DFT results

| Crystal | Space group | System | Method | Result |
|---|---|---|---|---|
| tantalum niobium molybdenum arsenide (TaNbMo2As8) | Cm, monoclinic | - | DFT (r2SCAN) | mean separation ⟨d⟩ between molybdenum and its 11 closest neighbors 2.822 Å |
| lanthanum cobalt germanide (LaCo2Ge2) | I4/mmm, tetragonal | (100) facet, d_slab = 8.0 Å | DFT (r2SCAN) | average nearest-neighbor distance 2.428 Å; film thickness (nucleus to nucleus) 6.416 Å; shortest nearest-neighbor distance 2.253 Å |